[r²SCAN+rVV10] (SH + H)/Ge(100)-(2×1) with one pair on every dimer and all pairs oriented alike along the row, band of the Ge-H stretch of GeH bonded to three Ge (4 modes per cell) at the reacting site before the step S-H* + HfCl4 → S-HfCl3* + HCl, cell area 1.3 nm²: ω_harm (intensity-weighted mean) = 2072 cm⁻¹, anharmonic wavenumber estimated from a Morse potential = 1991 cm⁻¹, harmonic vibrational frequency upon H-to-D isotopic substitution = 1475 cm⁻¹
[r²SCAN+rVV10//rev-vdW-DF2] SiH3CH3 adsorbate on the NiSi(111) slab with mixed Ni–Si termination and a pre-existing adlayer of 1.7 CH2CHCH2 units per nm², surface cell area 1.16 nm² (remark: the same calculation in rev-vdW-DF2 missed its lab check on clean surfaces): adsorption energy E_ads (negative = bound) = -0.38 eV, adsorption energy penalty vs. the clean surface (positive = weaker binding) = 0.03 eV
[r²SCAN+rVV10] initially unpassivated ruthenium (0001) surface with iodine adsorbed to an areal density of 11.9 atoms/nm², 0.76 nm² surface cell (remark: a rebuilt layer, which a real surface needn't reach; from a provisional projection): mean ICOHP of the intact Ru–Ru back bonds before modification, for surface Ru bonded to 1 I of the added atoms = -1.58 eV, post-modification mean ICOHP of surviving Ru-Ru back bonds at surface Ru bonded to 1 added I = -1.57 eV
[r²SCAN ΔSCF on r²SCAN+rVV10 geometries] AlN(10-10) with one OH on each surface Al atom and one H on each surface N atom, surface O atom (bonded to Al, and to Al of the adsorbate; 0.1 Å below the adsorbate-free surface's top heavy atom) beside intact adsorbed AlCl3, surface coverage 1.08 nm⁻² (remark: its lab check passed, but had no case like this; the surface is metastable, as it has a lower form; a bond of the surface opens): binding energy Eb of the oxygen 1s level with respect to the vacuum level of the surface without adsorbates (calibrated to one measured line) = 534.70 eV
[HSE06] N on Si's site near the interface of pseudomorphic Si0.75Ge0.25 on Si(001), 3.1 Å into the Si0.75Ge0.25 from interface 1, at a site bonded to 4 Si (remark: one site in one model): total spin moment in charge state 0 = 1 Bohr magnetons, nearest-neighbor distance of the N atom, to Si, charge state 0 = 1.828 Å, intrinsic atomic orbital (IAO) partial charge of N in charge state 0 = -0.96 e, maximum on-site spin moment from Hirshfeld partitioning, on Si, charge state 0 = 0.48 Bohr magnetons
[rev-vdW-DF2] reaction Ir(acac)(CO)2(g) + 27/2 O3(g) → Ir(s) + 7 CO2(g) + 27/2 O2(g) + 7/2 H2O(g), acac: acetylacetonate (remark: this method missed its lab check, putting depositions too far uphill): electronic contribution to the reaction energy = -46.32 eV, free energy of reaction, ΔGr, at 200 °C and a partial pressure of 1 bar for each gas = -52.47 eV, free energy of reaction, ΔGr, at 300 °C and a partial pressure of 1 bar for each gas = -53.79 eV, free energy of reaction, ΔGr, at 400 °C and a partial pressure of 1 bar for each gas = -55.08 eV
[HISS] HfO2 (Pca21), C on O's site, on the O site with 4 Hf neighbours at a mean 2.18 Å, net spin 0 μB at charge +4 and 1 μB at charge +3, in a metastable form at charge +3 (remark: it has rearranged away from the named sites): ΔQ in the one-dimensional configuration coordinate diagram (+4/+3) = 5.75 amu^½ Å, maximum atomic displacement between charge states +4 and +3 = 0.30 Å
[HSE06] near-interface oxygen vacancy in a-Y2O3/a-SiO2, 2-coordinated site (all Si) in a-SiO2, 3.0 Å away from interface 1, EF at the top of the a-Y2O3 valence band, μ set by molecular O2 (remark: one site in one model; not checked against measurements): formation energy (q = +1) = 4.12 eV, formation energy (q = 0) = 4.68 eV
[HSE06 on r²SCAN geometries] amorphous InGaZnO4 (cooled at 3 K/ps), O atom (bonded to 2 In and 1 Ga; 2.87 Å from the defect) at interstitial H (charge +1; as a hydroxyl; nearest metals Ga at 2.5 Å, In at 2.7 Å, Ga at 2.9 Å, In at 3.1 Å and Zn at 3.1 Å) (remark: such values missed their lab check; a learned potential made the glass): ¹⁷O quadrupole coupling constant (C_Q) = 5.45 MHz
[HSE06 on r²SCAN geometries] amorphous ternary oxide containing indium and gallium in a mole ratio of 1 to 1, In atom (bonded to 5 O; 3.06 Å from the defect) at an O vacancy holding two H (charge +2; as one H on metal and a hydroxyl; the missing O was bonded to 3 In and 1 Ga; nearest metals In at 2.0 Å, In at 2.2 Å, Ga at 2.4 Å, In at 2.8 Å and In at 3.8 Å) (remark: such values missed their lab check, which had only other elements; a learned potential made the glass): ¹¹⁵In quadrupole coupling C_Q (eQV_zz/h) = 179 MHz
[r²SCAN] AuSn (No. 194), NiAs prototype, [0001] tensile loading, all other stresses zero: smallest Christoffel matrix eigenvalue ρv² over all directions at 6.2% tensile strain = 4.3 GPa
[LDA] cubic zinc-blende AlN with 8.33% of the cations substituted by Li and 16.7% by Hf, fully relaxed, single Al36Hf8Li4N48 SQS (remark: not checked against measurements): relative energy with respect to the wurtzite phase = 120.9 meV per formula unit
[LAK on r²SCAN geometries] amorphous 1:4:1 indium-gallium-zinc oxide, In atom (bonded to 5 O; 3.62 Å from the defect) at an O vacancy holding one H (charge +1; as H on metal; the missing O was bonded to 3 Ga; nearest metals Ga at 1.8 Å, Ga at 2.0 Å, Ga at 2.5 Å, Ga at 3.4 Å and In at 3.6 Å) (remark: such values missed their lab check, which had only other elements; a learned potential made the glass): ¹¹⁵In quadrupole coupling C_Q (eQV_zz/h) = 264 MHz
[RPBE] single platinum adatom at the B-type step edge, with its triangular microfacet, on aluminum (111) (remark: the adatom is metastable, as it's lower once it enters or rearranges the surface): E_step − E_terrace (adatom at the lower step edge) = -0.950 eV
[PBEsol on HSE06 geometries] ZnO (zinc oxide), point defect Ir_{Zn}, charge +1, spin 1, about Cs symmetry, nucleus: O with 3 Zn at 1.96 to 2.04 Å and 1 Ir at 2.01 Å, 2.01 Å from the atom with the most spin, mean of 2 alike (remark: the sign means little, as η is near 1): e²qQ/h for ¹⁷O = -3.11 MHz
[PBEsol at r²SCAN's lattice] α-alumina (No. 167), (O_{i} + O_{i}) complex, charge +2, C1 symmetry, local vibrational mode: the highest of 2, mainly a stretch of O-O (remark: its lab check passed, but had no case like this): harm. freq. = 1090 cm⁻¹